| Formula | Symmetry | System | Functional | Result |
|---|---|---|---|---|
| TiNbHf2O8 | P-42m, no. 111 | (001) plane strained biaxially by -0.75% | SevenNet-0 (machine-learned potential) | energy relative to the unstrained cell 1.449 meV/atom; mean in-plane stress, positive in tension -2.870 GPa |
| CdNaSb | Pnma, no. 62 | (001) plane strained biaxially by +1.6% | DFT-PBEsol | energy relative to the unstrained cell 1.658 meV/atom; mean in-plane stress, positive in tension 0.763 GPa |
| ReMoS4 | Pm, no. 6 | +3% equibiaxial strain in (001), other strain components zero | PBE+D3(BJ) | energy relative to the unstrained cell 16.94 meV/atom; mean in-plane stress, positive in tension 4.697 GPa |
| WVC | Pmn2_1, no. 31 | uniaxial ε_[100] = +1.6%, ε⊥ = 0 | MACE-MPA-0 (machine-learned potential) | energy relative to the unstrained cell 4.151 meV/atom; uniaxial stress, positive in tension 7.002 GPa |